* Sc3BC3 (P4/mmm), (110) surface, 9.3 Å film: LDA work function 4.05 eV
* CrB-type SrGe (Cmcm), Ba substituting for Sr, 1 in 16: r2SCAN energy of substitution 0.11 eV
* NZnZr2 (R-3m, no. 166): PBEsol (remark: without LO-TO splitting) highest Γ-point phonon frequency 525 1/cm
* CZTS (I-42m, no. 121), Co_Cu, site fraction 1/8: r2SCAN (remark: doubtful: the moment doesn't fit the electron count, so bands are partly filled on this k-mesh) cell spin magnetic moment 2.37 Bohr magnetons, maximum site-projected spin moment 2.176 Bohr magnetons